DFT results

ScVPt2Sn2 (Pmn2_1, #31) by DFT-r2SCAN => magnetic moment per atom 0.00 μ_B/atom
CsLiY2O4 (Cmcm, #63) by DFT-r2SCAN => shortest Li–O bond length 1.95 Å, shortest Y–O bond length 2.23 Å, shortest Cs–O bond length 3.03 Å
CuZn6Ga (P4/mmm, #123) by DFT-r2SCAN => DOS at EF 0.28 per eV per atom
1T-Gd2CCl2 by r2SCAN+rVV10 shifted to the HSE06 gap => no(589 nm) 2.39, RI at 589 nm (along c) 2.62
FeRhSn4 (I422, #97) by DFT-r2SCAN => average atomic basin volume of iron from Bader analysis 13.6 Å³, average atomic basin volume of rhodium from Bader analysis 18.9 Å³, average atomic basin volume of tin from Bader analysis 21.4 Å³
Ca2ZnN2 (I4/mmm, #139) by DFT-r2SCAN => shear modulus G 48.9 GPa, tensile modulus 124 GPa, Poisson ratio (ν) 0.27, mass density 3.61 g/cm3, bulk modulus B 86.5 GPa, Ranganathan–Ostoja-Starzewski anisotropy index 1.0
Cs3Cr2I9 (P6_3/mmc, #194) by r2SCAN+U+rVV10 => electron band mass 2.10 mₑ
NiSb2F12 (P-1, #2) by r2SCAN+U+rVV10 shifted to the HSE06 gap => direct-transition absorption onset at α = 1 × 10⁴ cm⁻¹ 6.30 eV, computed blueshift of the absorption onset from the bandgap 0.46 eV, direct-transition absorption onset at α = 10 × 10⁴ cm⁻¹ 6.79 eV, α at 589 nm (direct transitions only) 0.00 per μm, ideal PCE at 0.5 μm absorber thickness (direct transitions only) 0.0 %
C16H12AgClN2O4S (P-1, #2) by r2SCAN+rVV10 shifted to the HSE06 gap => direct-transition absorption onset at α = 1 × 10⁴ cm⁻¹ 3.85 eV, computed blueshift of the absorption onset from the bandgap 0.08 eV, direct-transition absorption onset at α = 10 × 10⁴ cm⁻¹ 4.34 eV, α at 589 nm (direct transitions only) 0.00 per μm, ideal PCE at 0.5 μm absorber thickness (direct transitions only) 0.2 %
KFeUS3 (Cmcm, #63) by DFT-r2SCAN => magnetic moment on the iron atom 2.92 μB, magnetic moment on the uranium atom -2.04 μB
GdVB4 (Pbam, #55) by DFT-r2SCAN => magnetic moment on the gadolinium atom 6.96 μB, magnetic moment on the vanadium atom -0.10 μB
LaAuAs (P6_3/mmc, #194) by DFT-r2SCAN => computed band gap Eg 0.00 eV
Tl2MnSb2S6 (C2/m, #12) by r2SCAN+rVV10 => size of the spin moment per manganese atom with spin-orbit interaction included 3.82 μB, net μ_spin (SOC) 3.24 μB per formula unit
KNa6Au4 (P-6m2, #187) by DFT-r2SCAN => CIELAB lightness L* 67, CIE a* 0.00, yellowness (b*) -5, C*ab 5
YMgZn10 (Pmmm, #47) by DFT-r2SCAN => wavelength of the reflectance dip 700 nm, reflectance R(λ_dip) 61 %
wurtz-stannite Cu2HgSiSe4 by DFT-r2SCAN => me* (DOS) 0.083 mₑ, 300 K effective density of conduction-band states NC 6e+17 per cm³, CB1–CB2 separation 0.57 eV, hole effective mass mp* 0.85 mₑ, mdh* 1.1 mₑ, hole effective density of states (Nv) at room temperature 2.8e+19 per cm³
Ta2C (Pnma, #62) by DFT-r2SCAN => unscreened Drude plasma frequency ħω_p 2.78 eV, smallest eigenvalue of the unscreened plasma frequency tensor 2.49 eV, lowest plasmon energy ħω_pl 21.88 eV, αs (opaque sample) 46 %, visible light transmission (VLT) through a 10 nm film 22 %, width of the energy range where the principal components of Re ε differ in sign 0.00 eV
Ra3Zr2S7 (I4/mmm) by r2SCAN+rVV10 => shortest Zr–S bond length 2.51 Å, shortest Ra–S bond length 3.20 Å
Na2CrBr4 (C2/m, #12) by r2SCAN+U+rVV10 => volume per atom 27.6 Å³ per atom
Ru2AlB2 (I4/mmm, #139) by DFT-r2SCAN => wavelength of the reflectance dip 720 nm, reflectance R(λ_dip) 23 %
Sr3Pd8Cu (R3m) by DFT-r2SCAN => average atomic basin volume of strontium from Bader analysis 17.4 Å³, average atomic basin volume of palladium from Bader analysis 20.3 Å³, average atomic basin volume of copper from Bader analysis 17.2 Å³
La3Au8Al3 (C2/m, #12) by DFT-r2SCAN => E_form -0.79 eV/atom
ZrNi5Al4 (P4/mmm) by DFT-r2SCAN => Vzz at the Zr nucleus -9.10 ×10²¹ V/m², EFG asymmetry parameter η at the Zr site 0.00, absolute value of the nuclear quadrupole coupling constant of zirconium 38.7 MHz, highest Zr NQR frequency 11.6 MHz
CaAuZn2Al (Imm2, #44) by DFT-r2SCAN => shear modulus G 22.1 GPa, tensile modulus 60.1 GPa, Poisson ratio (ν) 0.36, mass density 6.76 g/cm3, bulk modulus B 71.5 GPa, Ranganathan–Ostoja-Starzewski anisotropy index 1.3